First-principles data

According to r2SCAN ΔSCF on r2SCAN+rVV10 geometries, a surface Co atom (bonded to 9 Co, and to C and O of the adsorbate; 0.1 Å above the adsorbate-free surface's top heavy atom) beside the adsorbed product of the step OMe* → H2C=O* + H* (earlier: OMe is adsorbed alone) on bare Co(0001) (coverage 1.19 per nm²) (remark: its calibration, in a metal, may not carry over; the product may have lower forms; about the mean of a spin-split line) has a core-level Co 2p3/2 binding energy (from the Fermi level, calibrated to one measured line) of 778.42 eV.